First-principles data

Crystal & Space group & Case & Theory & Remark & Result & experimental value \\
\hline
CoFe2Pt & P4/mmm & - & DFT (PBEsol) & not the ground state & energy of formation -0.05 eV/atom & - \\
InAlP2 & P-4m2 & uniaxial [001] strain of +2.4%, laterally clamped & HSE06@PBE & - & calculated band gap 2.22 eV & Al0.5In0.5P (alloy, F-43m): smallest direct gap 2.61 eV (film, 6e+17 carriers per cm³, p-type cladding layer in laser structure, photoreflectance) \\
GaAlP2 & P3m1 & uniaxial strain ε = +1.5% along [0001] & DFT (LDA) & - & static permittivity 11.6 & - \\
LaCo5 & Cccm & - & DFT (LDA) & doubtful & density of states within about 0.4 eV of the Fermi level 1.532 states/eV per atom; spin polarisation near the Fermi level -46.97 % & - \\